DFT results

Sb at the Σ9 (221)[1-10] symmetric tilt grain boundary in fcc Cu, one solute atom per 0.77 nm² / RPBE (remark: the same calculation in r2SCAN missed its lab check) / segregation energy from a substitutional site in bulk Cu (negative if bound) (most stable site): -0.29 eV